Computed values

AgGeSb [P2$_1$3]; PET-OMAD-S (machine-learned potential); volume: 22.0 Å³ per atom
ZnLa3O [Pm-3m]; SG4 (remark: doubtful); density of states within about 0.2 eV of the Fermi level: 0.634 states/eV per atom
Br$_4$I$_2$K$_2$Te [I4/m]; GGA-PBEsol; hole mass (harmonic mean over directions): 1.037 m_e; shear modulus (Hill average): 5.31 GPa; Young's modulus (Hill average): 13.78 GPa; elastic constant C11: 16.63 GPa; elastic constant C12: 5.09 GPa
SrCaCu2As2 [P-3m1]; TM (remark: doubtful: it includes the strain energy of another functional's geometry); energy of formation: -0.80 eV per atom
SZr$_2$ [P-3m1]; optPBE-vdW; density of states within about 0.4 eV of the Fermi level: 0.503 states/eV per atom
MoSe$_4$Ta$_2$Te$_2$ [P3m1], -3.6% uniaxial strain along [11-20]; r2SCAN+rVV10; volume: 23.5 Å³ per atom
cubic Laves phase Cr$_2$Nb, +1.6% uniaxial strain along [001], other dimensions held; HSE; lowest optical phonon at the zone centre (negative if imaginary): 191.3 cm⁻¹
Hf2ZrSeTe5 [P3m1], at 2 GPa; HSE06+D3(BJ); density of states within about 0.2 eV of the Fermi level: 0.196 states/eV per atom